Within transition-state theory on HSE06-D3(BJ)//r²SCAN+rVV10 with a ωB97M-V cluster correction, the reaction SiH3Cl(g) → SiH3* + Cl* (dissociative adsorption) at the two atoms of one dimer (bare Ge and bare Ge) on otherwise Cl-covered Ge(001) with a (2×1) reconstruction (slab model with a 2.56 nm² lateral cell) (remark: r2SCAN+rVV10 missed its lab check on barriers) is found to have a log₁₀ of the rate of crossing the barrier from the gas, per free site, in s⁻¹, at p = 1 Torr and T = 300 °C of 1.7, a log₁₀ of the rate of crossing the barrier from the gas, per free site, in s⁻¹, at p = 1 Torr and T = 400 °C of 1.7, a log₁₀ of the rate of crossing the barrier from the gas, per free site, in s⁻¹, at p = 1 Torr and T = 500 °C of 1.8, a log10(k/s⁻¹) from the adsorbed state at 300 °C of 5.4, a log10(k/s⁻¹) from the adsorbed state at 400 °C of 6.4 and a log10(k/s⁻¹) from the adsorbed state at 500 °C of 7.1. adsorbed cyclo[CH(SiH3)CHCHCHCH] on tetragonal MoSi2(110) with Mo/Si termination was studied in r²SCAN+rVV10//rev-vdW-DF2 (remark: the same calculation in rev-vdW-DF2 missed its lab check; some starts fell apart, so it may be short-lived), where its Ead (negative = bound) equals -2.60 eV and its formation energy w.r.t. SiH4(g) + CH4(g) + H2(g) equals 4.16 eV. Within RPBE on r²SCAN geometries, a recoil event initiated on the oxygen sublattice of InGaZnO4 (layered, ordered Ga/Zn sites, lattice constants b < a < c, 1 Ga + 3 In neighbours, 182 atoms, T = 0 K, PKA direction [-0.05 1 0.05], 39° from the nearest bond direction, impact parameter 0.5 Å on the O atom 3.3 Å along the path, single run with E_PKA = 15.7 eV) (remark: not checked against measurements; may be off, as a trajectory didn't conserve energy well; may depend on the k-points and the cell's size) is found to have a trajectory maximum of E_pot − E_pot(perfect crystal) of 11.27 eV. One impact of a neutral 50 eV Ne atom on uncovered (-111) face of HfO2 in the monoclinic phase (perpendicular impact, aimed 0.80 Å laterally from an O atom 1.2 Å beneath the top and 1.59 Å from a Hf atom 1.2 Å beneath the top, 0 K slab, at the instant of greatest force on the projectile) was studied in r²SCAN+rVV10 on r²SCAN geometries (remark: not checked against measurements; one trajectory, not a mean), where its potential energy with respect to the substrate at rest and the projectile at infinite separation equals 17.56 eV. An In atom (bonded to 6 O; to 5 O without the defect; 3.71 Å from the defect) at an O vacancy holding one H (charge -1; as H on metal; the missing O was bonded to 3 In; nearest metals In at 1.7 Å, In at 1.9 Å, In at 2.2 Å, In at 3.3 Å and In at 3.7 Å) in amorphous In-Zn oxide (In:Zn = 2:1) was studied in LAK on r²SCAN geometries (remark: such values missed their lab check, which had only other elements; a learned potential made the glass; it may ionize in a larger cell; metals trap two of the electrons, and in HSE06 such forms are almost never as stable as charge +1), where its QCC C_Q for In-115 equals -270 MHz. the reaction SiFI* → SiI* + F* on Si-terminated Mo5Si3(110) was studied in harmonic transition-state theory on RPBE//rev-vdW-DF2, where its log10 of the rate constant of the forward reaction in s⁻¹ at 200 °C equals 3.6, its log10 of the rate constant of the forward reaction in s⁻¹ at 300 °C equals 5.1, its log10 of the rate constant of the forward reaction in s⁻¹ at 400 °C equals 6.2 and its log10 of the reverse rate coefficient in s⁻¹ per surface site at 300 °C, for unit coverages of the reacting species equals 7.3. the reaction Hf(N(CH3)2)3(NH)* + H* → Hf(N(CH3)2)2(NH)* + HN(CH3)2* on Hf/N-terminated HfN(100) was studied in r²SCAN+rVV10//rev-vdW-DF2 (remark: the same calculation in rev-vdW-DF2 missed its lab check; a much lower path may exist), where its activation energy relative to the separately adsorbed reactants equals 2.46 eV. Within r2SCAN, an O atom (bonded to 3 In and 1 Ga; 3.22 Å from the defect) at an O vacancy (charge 0; the missing O was bonded to 2 In and 2 Ga; nearest metals In at 1.8 Å, Ga at 1.8 Å, In at 2.1 Å, Ga at 2.3 Å and Ga at 3.7 Å) in amorphous In-Ga-O with In:Ga = 2:1 (remark: not checked against measurements; a learned potential made the glass; with the core hole its sign may differ) is found to have a ΔEB(O 1s, initial state) with respect to the pristine-film O average of 0.39 eV and an initial-state contribution to the O 1s binding energy shift, referenced to the same atom with no defect present of 0.27 eV. Si/Ti-terminated Ti5Si3(0001) with Cl in a subsurface interstitial position (Cl areal density 2.1 nm⁻², energetically preferred site between 2.15 and 4.3 Å deep) was studied in r²SCAN+rVV10 on rescaled rev-vdW-DF2 geometries (remark: the same calculation in rev-vdW-DF2 missed its lab check on pure metals; the slab may have a lower magnetic state), where its solution energy E_sol of Cl relative to HCl(g) − ½ H2(g) (E_sol < 0 exothermic) equals -0.89 eV and its energy difference ΔE with respect to Cl at the surface adsorption site equals 2.04 eV. Within ωB97M-V//ωB97X-D3(BJ), the gas-phase reaction W((CH3)3CN)2(N(CH3)2)2 + N2H4 ⟶ W((CH3)3CNH)((CH3)3CN)(N(CH3)2)2(NH2NH), an addition is found to have an Eckart-barrier tunneling enhancement factor at the highest saddle point at 100 °C of 6.1, an Eckart-barrier tunneling enhancement factor at the highest saddle point at 200 °C of 2.8, an Eckart-barrier tunneling enhancement factor at the highest saddle point at 300 °C of 2 and an Eckart-barrier tunneling enhancement factor at the highest saddle point at 400 °C of 1.6. The nitrogen-vacancy pair (N(C)–Vac(Si)) in 4H-SiC (P63mc, no. 186) (hk configuration, C(h) and Si(k) sites, total magnetic moment 1 μ_B for q = -2 and 0 μ_B for q = -3) was studied in HISS (remark: such values missed their lab check), where its structural relaxation energy of the q = -2 state from the atomic positions of the q = -3 state equals 0.46 eV, its Huang–Rhys factor on the q = -2 potential energy surface, starting from the q = -3 structure equals 6.0, its effective vibrational energy ħΩ of the charge -2 state along the -2/-3 configuration coordinate equals 70 meV, its structural relaxation energy of the q = -3 state from the atomic positions of the q = -2 state equals 0.48 eV, its Huang–Rhys factor on the q = -3 potential energy surface, starting from the q = -2 structure equals 6.0 and its effective vibrational energy ħΩ of the charge -3 state along the -2/-3 configuration coordinate equals 74 meV. Within r2SCAN, the metal atom (of those within 4 Å) whose 1s level changes most at an O vacancy (charge +2) in amorphous In-Ga-Zn-O (In:Ga:Zn = 3:1:1) (remark: such values missed their lab check; a learned potential made the glass; some sites include a lasting rearrangement of the glass) is found to have an arithmetic mean of the unsigned ⁶⁷Zn quadrupole couplings C_Q (eQV_zz/h) at 8 such zinc sites of 41.4 MHz, a smallest absolute ⁶⁷Zn NQCC (C_Q) of 8 sites with Zn in that position of 21.9 MHz, a maximum magnitude of the ⁶⁷Zn quadrupolar coupling constant C_Q over 8 sites where that atom is Zn of 51.6 MHz, a ⁶⁷Zn NQCC (C_Q) magnitude scatter (1σ, N = 8 Zn sites) of 10.5 MHz, an average absolute quadrupolar coupling constant C_Q of Zn-67, 3 sites bonded to 3 O of 47.6 MHz and an average absolute quadrupolar coupling constant C_Q of Zn-67, 5 sites bonded to 4 O of 37.7 MHz. Within r²SCAN on HSE06 geometries, manganese replacing hafnium (Mn(Hf)) in ordered Hf0.5Zr0.5O2 (Pc, no. 7) (polar orthorhombic phase, Hf and Zr in alternate (001) planes, charge -2, spin 5/2, about C1 symmetry, nucleus: Mn with 6 O at 2.09 to 2.34 Å, part of the defect and with the most spin) (remark: not checked against measurements; the sign means little, as η is near 1) is found to have a nuclear quadrupole coupling constant of ⁵⁵Mn of -24.4 MHz. Molybdenum replacing indium (Mo(In)) in cubic InAs (F-43m, no. 216) (defect conc. 1E20/cm3, q = +1, 2 unpaired e⁻, excl. free-carrier scattering) was studied in PBEsol (partly with r²SCAN force constants) + T-matrix and Boltzmann transport (remark: the same calculation in r2SCAN missed its lab check on dopants that give free carriers; the defect's scattering is probably a little low; leaves out scattering by the defect's spin or reorientation; the host's gap nearly or wholly closes in this functional), where its lattice contribution to thermal conductivity at 300 K including boundary scattering with Lb = 20 nm equals 2.62 W/(m·K), its lattice contribution to thermal conductivity at 300 K including boundary scattering with Lb = 100 nm equals 5.13 W/(m·K) and its lattice contribution to thermal conductivity at 300 K including boundary scattering with Lb = 1000 nm equals 9.58 W/(m·K). the reaction Al(N(CH3)2)(hfac)* → Al(hfac)* + N(CH3)2* on Al/Cu-terminated θ-CuAl2(101) (hfac: hexafluoroacetylacetonate) was studied in RPBE//rev-vdW-DF2 (remark: this method puts whole depositions too far uphill), where its energy change of the surface reaction, each species adsorbed on its own equals 0.54 eV. Within r2SCAN, the recoil ejection of SiCl from the surface of Si0.5Ge0.5(100) (2×1), H-capped on every dimer atom, with 3.3 nm⁻² of the H exchanged for Cl (SiCl kicked as a whole normal to and out of the surface, 2 Si-Si and 1 Si-Ge bonds to the surface, Si lying 2.00 Å below the top atom, 1.22 nm² lateral cell, 0 K) (remark: on a coarse k-mesh that may miss the band edges) is found to have a computed VBM–CBM gap of the slab before the recoil kick of 1.58 eV. Within r²SCAN+rVV10, an F atom (bonded to Al of the surface; one of 3 alike) of reacted SF6 (split into F3S (with no bond to the surface) and 3 × F (on Al)) on Al(111) (clean surface) (surface coverage 0.91 nm⁻²) (remark: other products may be lower) is found to have an adsorbate–surface F–Al bond length of 1.70 Å and a height relative to the topmost heavy atom of the surface before adsorption of 2.0 Å. O diffusion along the Σ19 (331)[1-10] symmetric tilt grain boundary in fcc Cu was studied in PBEsol (remark: the same calculation in r2SCAN missed its lab check), where its total activation energy for diffusion along [1-10] equals 0.15 eV, its total activation energy for diffusion along [11-6] equals 1.29 eV, its activation energy in the easiest direction minus the bulk value equals -0.42 eV and its effective boundary activation energy with segregation, Qgb + E_seg, minus the bulk activation energy (lowest-Q direction) equals -1.53 eV. The reaction Ge-O-H* + Zr(NMe2)4 → Ge-O-Zr(NMe2)3* + HNMe2 (next cycle's ligand exchange; following O-H* + GeCl4 → O-GeCl3* + HCl and then O-GeCl3* + H2O → O-GeCl2(OH)* + HCl and then O-GeCl2(OH)* + H2O → O-GeCl(OH)2* + HCl and then O-GeCl(OH)2* + H2O → O-Ge(OH)3* + HCl; the grafted Ge is bonded to one O of the surface) on (101) surface of α-cristobalite SiO2 with 4.9 Q³ silanols per nm² (simulation box cross-sectional area: 1.63 nm2) was studied in HSE06-D3(BJ)//r²SCAN+rVV10 with a ωB97M-V cluster correction (remark: not checked against measurements), where its initial-state adsorption energy ΔE_ads (negative if energetically favourable) equals -1.55 eV, its reaction energy from separated reactants to separated products equals -1.46 eV, its ΔE_rxn from separated reactants to products still adsorbed on the surface equals -2.14 eV and its energy of desorption of the volatile reaction product equals 0.68 eV. Within r2SCAN, the 11 O atoms (those within 4 Å of the defect) at interstitial H (charge -1; as H on metal; nearest metals Zn at 1.6 Å, Zn at 1.7 Å, In at 3.3 Å, Zn at 3.5 Å and In at 3.6 Å) in amorphous In-Zn-O with In:Zn = 1:1 (remark: not checked against measurements; a learned potential made the glass; usually not the lowest form at this charge; without the cell's charged background, about 0.2 eV higher per unit of positive charge) is found to have an average initial-state O 1s core-level binding energy shift relative to the same atoms in the defect-free structure of -0.12 eV. Within rev-vdW-DF2, Sc in place of one Si atom in the top plane of the Si-terminated MnP-type RhSi(011) surface (axes b < a < c) is found to have a z(Sc) − z(top atoms of clean surface) of 0.58 Å, a Δr(Sc) relative to the lattice site of 0.58 Å, a distance from the scandium atom to its nearest rhodium neighbor of 2.62 Å, a distance from the scandium atom to its nearest silicon neighbor of 2.82 Å, a Bader charge on Sc of 1.37 e and a largest shift in a host atom's position of 0.17 Å. A surface Zr atom (bonded to 6 O, and to Cl of the adsorbate; 1.1 Å below the adsorbate-free surface's top heavy atom) beside the adsorbed product of the step O-H* + AlMe2Cl → O-AlMeCl* + CH4 on ZrO2(001) (monoclinic, hydroxylated, bridging OH at 7.5 nm⁻²) (surface coverage 0.93 nm⁻²) was studied in PBEsol ΔSCF on r²SCAN+rVV10 geometries (remark: its lab check passed, but had no case like this; its calibration, in a metal, may not carry over; the product may have lower forms; less sure for a transition metal in a compound), where its Zr 3d5/2 binding energy (referenced to the vacuum level of the adsorbate-free surface, calibrated to one measured line) equals 186.25 eV. the first transition state of In-N bond breaking in the aqueous etching of InN by HF (modeled with the In(NH2)2(NH3)-NHIn(NH2)2(NH3) cluster) (3 further explicit waters, etchant at 1 mol/L, a path on which the metal first binds the new group; at this point: In-F forms) was studied in ωB97M-V/SMD//B3LYP-D4, where its Wiberg bond order (WBO) of the indium–nitrogen bond to the leaving group equals 0.46, its IAO atomic charge at the In centre equals 1.44 e, its leaving-nitrogen IAO charge equals -1.00 e and its WBI(In–F, forming) equals 0.13. Within PBEsol, substitutional Re (W site) at the mixed-character 1/2⟨111⟩ dislocation with 71° between line and Burgers vector in W (Im-3m, no. 229) (dislocation with b = 1/2⟨111⟩ lying along ⟨111⟩ in the (110) slip plane, defect–image distance 8.2 Å along the line) is found to have a bulk value of the shortest Re bond length of 2.73 Å and a Löwdin atomic charge on Re (bulk) of 0.23 e. Within RPBE + harmonic transition-state theory on rescaled r²SCAN geometries and vibrations, argon interstitial migration in WC (P-6m2, no. 187) (Ar sitting on an C site, C displaced, along the slowest direction (small anisotropy)) (remark: not checked against measurements; the small cell strains the interstitial, raising its energy; the small cell strains the saddle, raising its energy; most of the impurity would be trapped at vacancies, so a measured diffusivity would be lower) is found to have a log₁₀[D(100 °C)/(m² s⁻¹)] of -44.0, a log₁₀[D(400 °C)/(m² s⁻¹)] of -27.4, a log₁₀[D(800 °C)/(m² s⁻¹)] of -19.8, an activation energy for diffusion from the Arrhenius slope at 400 °C of 2.74 eV and a log₁₀ of the diffusivity prefactor in m²/s at 400 °C of -6.9. Within HSE06, copper replacing titanium (Cu(Ti)) in anatase TiO2 (I41/amd, no. 141) (M_tot = 4 μ_B at q = +1, M_tot = 3 μ_B at q = 0) (remark: the same atoms are lower as another defect; from an extrapolated curve; such values missed their lab check) is found to have a structural relaxation energy of the q = +1 state from the atomic positions of the q = 0 state of 1.08 eV and a Huang–Rhys factor on the q = +1 potential energy surface, starting from the q = 0 structure of 26. Within binary-encounter-Bethe (BEB) theory on Hartree-Fock orbitals with an ωB97M-V threshold, gaseous PdF(hfac) (name: fluoro(hexafluoroacetylacetonato)palladium) (remark: not checked against measurements) is found to have a Maxwellian-averaged ionization rate coefficient at an electron temperature of 2 eV of 1.2e-16 m³/s, a Maxwellian-averaged ionization rate coefficient at an electron temperature of 3 eV of 1.2e-15 m³/s, a Maxwellian-averaged ionization rate coefficient at an electron temperature of 5 eV of 1.1e-14 m³/s and a Maxwellian-averaged ionization rate coefficient at an electron temperature of 10 eV of 8e-14 m³/s. An O atom (bonded to 4 Zn at 1.91 to 2.14 Å) in amorphous In-Zn-O with In:Zn = 1:5 (quenched sample no. 5, free of defects) was studied in r²SCAN with semicore states (remark: such values missed their lab check; a learned potential made the glass), where its ¹⁷O quadrupolar coupling constant C_Q equals 2.86 MHz. Within LAK ΔSCF on r²SCAN geometries, an O atom (bonded to 3 Hf at 1.98 to 2.45 Å; 2.7 Å from the defect's centre; 2.6 Å into the amorphous HfO2 from the electrode's outer plane) at a Ti vacancy (in the electrode's outer plane against the amorphous HfO2) in a stack of HfO2/SiO2 (both amorphous) between (001)-oriented TiN electrodes with O added at an areal density of 1.7 nm⁻² (remark: atoms' shifts narrowly missed their lab check; one small model of the interface; the stack has a lower, rebuilt form; the shift's zero is unsure by a few tenths of an eV) is found to have an O 1s core-level shift relative to the mean binding energy 3 to 5.5 Å from the metal in defect-free amorphous HfO2 of -0.94 eV. Within ωB97M-V/SMD//B3LYP-D4 with no outer waters, [Ba(C6H6O7)(H2O)8]⁰(aq) (distorted bicapped square antiprismatic, singlet, ligand bound by 1 alcohol OH and 1 carboxyl O, protonated at carboxyl O and coordinated alcohol O; ligand, in any protonation state: citrate) is found to have a HOMO eigenvalue of -9.856 eV, a LUMO level (possibly a diffuse orbital) of 0.338 eV, a continuum solvation energy of -337.9 kJ mol⁻¹ and a total dipole μ_tot of 27.21 D. HF-assisted aqueous peroxyacetic acid oxidation of Si-H in the Si(SiH3)2F-H model cluster of silicon (3 additional explicit water molecules, 1 M preassociated etchant, stepwise oxidation) was studied in LC-ωPBE-D3(BJ)/SMD//B3LYP-D4 (remark: this method missed its lab check; the change with temperature is unreliable), where its log10 of the per-bond transition state theory rate in s⁻¹ at 80 °C with 1 M preformed etchant complex equals -5.5. the reaction Co(acac)3* → Co(acac)2* + acac* on Co/Si-terminated CoSi(100) precovered with 5.1 Cl per nm² (1.56 nm² cell, acac: acetylacetonate) was studied in harmonic transition-state theory on RPBE//rev-vdW-DF2 (remark: only an estimate, as no saddle converged; may be too fast, as any rise to the separated fragments isn't counted; the reactant is unbound in this method, so this means little), where its log10 of the rate constant of the forward reaction in s⁻¹ at 200 °C equals -33.8, its log10 of the rate constant of the forward reaction in s⁻¹ at 300 °C equals -26.2 and its log10 of the rate constant of the forward reaction in s⁻¹ at 400 °C equals -20.8.